DFT results

1. monoclinic C$_{4}$Se$_{6}$ [P2$_{1}$/c, monoclinic]: LMBJ (remark: doubtful) CBM effective mass 1.80 m₀
2. orthorhombic Cs$_{2}$BeSi [Cmcm, orthorhombic]: hybrid DFT (HSE06) CBM effective mass 0.55 m₀
3. SnMgSe2 [Pmc21]: DFT (r2SCAN) CBM effective mass 0.65 m₀
4. triclinic C$_{16}$H$_{15}$ [P$\bar{1}$, triclinic]: rVV10 (remark: doubtful) CBM effective mass 1.85 m₀